Task: estimate the PBEsol+DMFT result for VHg (P2$_1$/m).
Answer: largest lasting moment of a d shell in the paramagnet 0.534 μB, largest instantaneous moment of a d shell 2.007 μB and mass enhancement of the quasiparticles 1.537

Task: estimate the HSE06 result for Fe$_2$Co$_2$Pd$_3$ (R3m) (biaxially strained by +2.4% in the (0001) plane).
Answer: density of states within about 0.2 eV of the Fermi level 0.382 states/eV per atom, spin polarisation near the Fermi level -39.73 % and largest spin moment on one atom 3.392 μB

Task: estimate the SCAN result for RbAg3S2 (C2/m).
Answer: formation energy -0.49 eV per atom

Q: What does r²SCAN give for SrMgAl3 (I-4m2)?
A: The volume is 23.5 Å³ per atom.